crystal & symmetry & system & functional & mean distance from N to 4 Ga neighbours (for the defect's N, 64-site cell, one k-point) [Å] \\
\hline
zinc-blende GaP & F-43m & N on P's site next to a vacancy of P, charge -1, C1 symmetry & RPBE at r²SCAN's lattice & 2.062 \\